Computed values

| Formula | Space group | System | Functional | Remark | Result |
|---|---|---|---|---|---|
| 4H-silicon carbide | - | - | GFN1-xTB (tight binding) | - | relative total energy (R-3m phase taken as zero) -608.8 meV atom⁻¹ |
| HfSSe | P3m1, #156 | -1% (0001) biaxial strain | MACE-MPA-0+D3(BJ) (machine-learned potential) | - | strain energy per atom 2.205 meV atom⁻¹; direction-averaged in-plane stress σip (positive for tension) -1.585 GPa |
| MgCdCu4Si2Se8 | Pm, #6 | -1% (001) biaxial strain | PBEsol | - | longest Cd–neighbour distance in the first coordination sphere 2.649 Å; out-of-plane strain normal to (001) 1.020 % |
| Al2PAs | R3m, #160 | under uniaxial strain of +3% in the [0001] direction, other dimensions fixed | LDA | - | directionally averaged hole effective mass (harmonic mean) 0.272 m₀; strain energy per atom 9.250 meV atom⁻¹; uniaxial stress (+ tensile, − compressive) 4.590 GPa |
| AlGeSiO6 | P2, #3 | +1.6% (001) biaxial strain | PET-OMAD-S (machine-learned potential) | - | strain energy per atom 2.321 meV atom⁻¹; direction-averaged in-plane stress σip (positive for tension) 1.527 GPa |
| Pd2NiSi6 | Immm, #71 | - | MACE-MPA-0 (machine-learned potential) | - | G_VRH 23.50 GPa; E_Hill 66.82 GPa |
| SiGe5N8 | Pm | -0.8% biaxial strain in the (001) plane | HSE06@PBE | - | theoretical band-gap energy 4.12 eV |
| GeSb2Se4 | - | nanosheet, under an in-plane biaxial strain of -0.75% | LDA | doubtful | electron affinity (EA) 5.56 eV |